Calculated properties

With r²SCAN, we obtain for Cu3TaS4 in I-42m a net magnetization of 0.0 μ_B/atom.
Calculations on the (11-20) surface of LiNi3Ga4 in R-3m with BEEF-vdW, on RPBE's structures yield an adsorption energy ΔE_H calculated with the BEEF-vdW functional of 0.03 eV, a BEEF-vdW-computed energy of adsorption for CO of -0.97 eV and a hydrogen adsorption energy minus CO adsorption energy calculated with the BEEF-vdW functional of 1.00 eV.